[PET-MAD-S 1.6 (machine-learned potential)] In3AlN3As in #47: atomic volume = 14 Å³/atom
[GGA-PBE] Zr3Fe3C in #227: length of lattice vector a = 11.91 angstrom; vs observed: a = 11.9 Å (eta (filled Ti2Ni type))